Simulation summary

| Crystal | Symmetry | Case | Method | Result |
|---|---|---|---|---|
| VMo | Pm3̄m | (211) facet | r²SCAN | γ_surf 3.15 J/m^2 |
| Zn₄SnO₅ | Pmn2₁ | - | r²SCAN+rVV10 | atomic volume 13.2 Å³/atom |